Computed values

We ran DFT-LDA on 1L-SnS (SnS-type) (+2% armchair strain, transverse lattice parameter fixed, optimized from a polar starting geometry) (remark: not checked against measurements) and found that its armchair 2D stress σac (positive = tensile) is 0.49 N/m and its 2D stress in the zigzag direction (tensile positive) is 0.34 N/m.